First-principles data

1. Si(100)-(2×1), with one Cl on each dimer atom, etch step (*Si)GeCl3 → *SiCl + GeCl2(g) (GeCl2 leaving; once the site has reacted with 2 Cl2; Ge in place of the reacting Si atom), 1.18 nm² cell: r²SCAN+rVV10 (remark: includes the strain of a crowded layer) zero-point correction to the activation barrier (from an intermediate) -0.01 eV, ZPE correction to ΔEr to the separated products -0.02 eV